| crystal | space group | system | method | remark | Seebeck coefficient S at T = 900 K and doping concentration 1e+18 cm⁻³ [uV/K] | Seebeck coefficient S at T = 900 K and doping concentration 1e+19 cm⁻³ [uV/K] | Seebeck coefficient S at T = 900 K and doping concentration 1e+20 cm⁻³ [uV/K] | Seebeck coefficient S at T = 900 K and doping concentration 1e+21 cm⁻³ [uV/K] |
|---|---|---|---|---|---|---|---|---|
| KNOF2 | Pnma, orthorhombic | p-type transport | HSE06 + SOC | The holes are so heavy that they may hop rather than move in bands, which the calculation assumes | 900 | 702 | 503 | 303 |